Simulation summary

At the r²SCAN level, the (105) surface of Fe2Co (I4/mmm) shows an E_vac − E_F of 4.40 eV.
At the the study of doping limits (r2SCAN, against HSE06's band edges) level, Li2ZnSiTe4 (I-4) shows a VBM-referenced Fermi energy at the hole-doping limit of 0.48 eV, an n-type Fermi-level pinning position below the conduction band edge of 1.09 eV and a doping limit (lesser of n-type and p-type) of 0.48 eV.
According to r²SCAN, CoPd₄B (#87) has an average volume per atom of 13.4 Å3/atom.
According to r2SCAN+rVV10, CsIr2B2 (P4/mmm) has a shear modulus of 50 GPa and a modulus of elasticity of 125 GPa.
According to r²SCAN, rock-salt ScC (#225) has a K_0 of 161 GPa.
At the r²SCAN level, CdZnGe₂N₄ (#82) shows a magnetic moment per atom of 0.00 μB per atom.
According to PBE0, Ac₂SiO₅ (#14) has a magnetic moment per atom of 0.00 μB per atom.
At the r²SCAN level, Na₂BeSiSe₄(011) (#5) shows an E_surf of 0.31 J/m2.
According to r²SCAN, Ta₃B₂(101) (#127) has an E_surf of 3.70 J/m2.
According to r²SCAN, Na₁₅CuMo₈O₃₂(112̄0) (#166) has an E_surf of 0.60 J/m2.
At the r2SCANh level, Mg₆Zn₈Ti₉O₃₂ (#166) shows a calculated energy band gap of 4.05 eV.
At the DD-r2SCANH level, RbTm₅S₈ (#12) (remark: 4f levels left out) shows a calculated energy band gap of 3.67 eV.
At the HSE level, MoZn₄In₈Sn₃Sb₁₅O (#6) shows a calculated energy band gap of 0.00 eV.
At the HSE level, BaAgCuSiS₄ (#82) shows a calculated direct band gap of 2.74 eV and a mass per unit volume of 4.37 g/cm³.
According to rev-vdW-DF2, Ta₂NbS₆(201̄) (#12) has an E_vac − E_F of 5.58 eV.
According to r²SCAN, MnAlB4 (Pbam) has a mass per unit volume of 4.12 g/cm³, a cohesive energy of the solid of 5.34 eV per atom and a density of states at the Fermi energy of 0.15 per eV per atom.
According to r²SCAN, PdAu₂ (#71) has a shear modulus of 35 GPa and a modulus of elasticity of 99 GPa.
According to r²SCAN, TlCaB₅O₁₀ (#14) has a K_0 of 128 GPa.
At the r²SCAN level, Hf₃Pb₂C₂ (#166) shows a heat of formation of -0.68 eV per atom.
According to revTPSS, VZn₂Al (#123) has a mass per unit volume of 6.39 g/cm³ and a density of states at the Fermi energy of 0.31 per eV per atom.
According to r²SCAN, LuScN₂(101̄4) (#166) has an E_vac − E_VBM of 3.43 eV.
According to r2SCAN+rVV10, K3TlSnS4 (P-43n) has a magnetic moment per atom of 0.00 μB per atom.
According to HSE, GeSi11As (Cm) (no spin) has a calculated energy band gap of 0.72 eV.
According to r2SCAN+rVV10, Dy₃CdO₂(BH₄)₂Br₄F (#6) (remark: 4f moments left out) has a magnetic moment per atom of 0.00 μB per atom.
At the r²SCAN level, AgZnGaS₃(110) (#20) shows an E_vac − E_VBM of 5.70 eV.
At the r²SCAN level, ScCu₄Cd (#216) shows a mean formation energy of a set of vacancies of 1.34 eV.
At the HSE level, HgZn₆O₇ (#173) shows an average volume per atom of 12.6 Å3/atom.
At the r²SCAN level, HfNi₃Cu₂ (#160) shows an average volume per atom of 12.3 Å3/atom.
According to r²SCAN, Y2Th3Sn3 (P63/mcm) has a magnetic moment per atom of 0.00 μB per atom.
At the r2SCAN+rVV10 level, CsRbPt(112̄4) (#194) (remark: perhaps lowered by a distortion) shows an E_surf of 0.34 J/m2.
According to r²SCAN, Li4MoFe8 (I4/m) has a magnetic moment per atom of 1.56 μB per atom.
At the r²SCAN level, HfTiO₄(010) (#13) shows an E_surf of 1.97 J/m2.